Simulation summary

crystal & space group & system & functional & real part of the complex refractive index at 193 nm from HSE06 bands & double refraction at 193 nm calculated from HSE06 hybrid-functional bands \\
\hline
orthorhombic Br3MnTl & Pnma & wavelength: 193 & HSE06 & 2.36 & 0.085 \\
orthorhombic Bi2S4Sn & Pnma & wavelength: 193 & HSE06 & 1.41 & 0.543 \\
monoclinic Ag2F8Mg & P21/c & wavelength: 193 & HSE06 & 1.43 & 1.234 \\
orthorhombic F5PdTl & P212121 & wavelength: 193 & HSE06 & 2.48 & 0.151 \\
orthorhombic O2Te & Pbcn & wavelength: 193 & HSE06 & 2.28 & 0.195 \\
PbLa2S4 & I-42d & wavelength: 193 & HSE06 & 1.94 & 0.062 \\
monoclinic CdHg5S6 & C2 & wavelength: 193 & HSE06 & 2.13 & 0.153 \\
monoclinic At6Li3Lu & C2/m & wavelength: 193 & HSE06 & 2.35 & 0.254 \\